Calculated properties

GaNbO4 in C2/m, T = 600 K
functional: r2SCAN meta-GGA
cubic anharmonic force as a percentage of the harmonic force at classical thermal displacements: 18
100 × τ_4ph⁻¹/τ_total⁻¹ for heat-carrying modes: 10
percent of lattice heat conduction due to interband phonon tunneling: 17